Calculated properties

Formula	Symmetry	System	Method	Remark	Surface energy [J m⁻²]
SrLaZnNbO6 (100)	P21, monoclinic	-	r2SCAN meta-GGA	-	1.09
Cs6Pb5InBr18 (012)	P1, triclinic	-	r2SCAN+rVV10	-	0.23
wurtzite indium nitride (11-20)	P63mc, hexagonal	-	r2SCAN meta-GGA	-	1.53
RbW2O6	Fd-3m	(111) surface	r2SCAN meta-GGA	-	0.66
spinel HgAl2S4 (100)	-	-	r2SCAN meta-GGA	-	0.53
Dy15Mg2I15Cl32	P1	(201) surface	r2SCAN+rVV10	-	0.10
Hf2InN (0001)	P63/mmc, hexagonal	-	r2SCAN meta-GGA	-	1.86
NaIrSeS	P3m1	(11-20) surface	r2SCAN+rVV10	-	1.28
BaPd (10-10)	P63/mmc, hexagonal	-	DFT (PBEsol)	-	0.57
rutile tin dioxide (210)	P42/mnm, tetragonal	-	r2SCAN meta-GGA	-	1.61
Ti3O3N2 (010)	Cmcm, orthorhombic	-	r2SCAN meta-GGA	-	0.98
HfNi5 (100)	F-43m, cubic	-	r2SCAN meta-GGA	-	2.41
Rb7LiPb8O12 (110)	P1, triclinic	-	r2SCAN meta-GGA	-	0.39
Sn7O8	P21/c	(100) surface	r2SCAN meta-GGA	-	0.07
MnPtI4	P42/mcm	(110) surface	r2SCAN+U+rVV10	-	0.04
Ni17B8 (100)	Fm-3m, cubic	non-spin-polarized	r2SCAN meta-GGA	-	2.18
Y5Ge3C (10-12)	P63/mcm, hexagonal	-	DFT (PBEsol)	-	1.12
Ti3BO (132)	Cmcm, orthorhombic	-	r2SCAN meta-GGA	-	2.35
dihafnium nitride (110)	Pnnm, orthorhombic	-	r2SCAN meta-GGA	-	2.40
IrAg12Au7Zn8 (0001)	R3m, rhombohedral	-	r2SCAN meta-GGA	-	0.86
Hf9N8Te8	Pm	(001) surface	r2SCAN meta-GGA	-	0.17
PbSiC2	P3m1	(20-21) surface	DFT (PBEsol)	may be polar	0.63
B2 FeCo	Pm-3m	(210) surface	r2SCAN meta-GGA	-	2.94
ScNi4Ge2 (111)	P42/mnm, tetragonal	non-spin-polarized	r2SCAN meta-GGA	-	1.81
Li4Ca4Si2S5 (0001)	P-3m1, trigonal	-	r2SCAN meta-GGA	-	0.36
La23TcO24(O2)12 (011)	Pm, monoclinic	-	r2SCAN meta-GGA	perhaps lowered by a distortion	0.55
W24N47Cl (11-1)	P1, triclinic	-	r2SCAN meta-GGA	perhaps lowered by a distortion	1.25
cobalt aluminate (100)	Fd-3m, cubic	-	r2SCAN meta-GGA	may be polar	1.88
Ti3O4 (100)	Pm-3m, cubic	-	r2SCAN+rVV10	-	1.30
BaAl2Te4 (100)	P4/nbm, tetragonal	-	r2SCAN+rVV10	-	0.32
Sm2BiSb (20-21)	P63/mmc, hexagonal	-	r2SCAN meta-GGA	-	0.85
Mo5N3 (10-12)	P63/mmc, hexagonal	-	r2SCAN meta-GGA	-	2.67